Computed values

compound  symmetry  case  theory  remark  surface energy [J/m^2]
HfVO3  R-3  (01-12) surface  r²SCAN  -  1.51
BiIn₃Te₄  I4/mmm  (001) facet  r²SCAN+rVV10  -  0.36
Co₂BeSi  Fm3̄m  (111) facet  r²SCAN  -  2.98
niobium(III) nitride (NbN)  P6̄2m  (112̄2) facet  r²SCAN  -  2.54
BaCu₂O₂  I4₁/amd  (103) facet  r²SCAN+rVV10  -  0.89
Y₂Zn  Pnma  (110) facet  r²SCAN  -  1.29
lithium nitrate (LiNO₃)  P4₃32  (110) facet  r²SCAN+rVV10  -  0.21
LiCu₃BeSi₂SeS₆  Cc  (010) facet  r²SCAN  -  0.35
ScNb₂AlB₄  P6₃/mmc  (101̄6) facet  r²SCAN  -  2.77
Y₂Mg₂Si₂Te  R3m  (101̄4) facet  r²SCAN+rVV10  may be polar  0.97
Li₂MgGa₄Te₈  P1  (011) facet  r²SCAN  -  0.36
BaCuSi  C2/m  (010) facet  r²SCAN  -  0.66
ZnBe3Te4  P63mc  (11-20) surface  r²SCAN+rVV10  -  0.48
CeTh3O8  Pm-3m  (111) surface  r²SCAN  -  0.94
NaCaPt₆Cu₂B₂  P6/mmm  (101̄1) facet  r²SCAN  -  1.44
CsRh₆Al₄Bi₂  P4/mmm  (001) facet  r²SCAN  -  0.25